HISS run on trigonal Nb4V2C3(10-10) surface [P31m, trigonal], slab thickness = 4.6 Å (remark: doubtful: it includes the strain energy of another functional's geometry) finished: specific surface energy = 3.39 J/m²